DFT results

According to DFT-PBEsol, Ca2Rh3Pd (space group R-3m) (on the lattice of Ca2Rh3Ni) has a calculated band gap of 0.00 eV.

According to optB88-vdW, distrontium cuprate (space group Immm, #71) (+2.4% biaxial strain in the (001) plane) (remark: without LO-TO splitting) has a top optical phonon of 489 cm⁻¹.